Calculated properties

r2SCAN run on Ag substituting for Rh at the Σ3 (111)[1-10] symmetric tilt grain boundary in CsCl-type RhAl, substituting on the most compressed Rh site, one solute atom per 0.61 nm² (remark: not checked against measurements) finished: solute binding energy relative to a substitutional site in bulk RhAl, negative if bound = -0.94 eV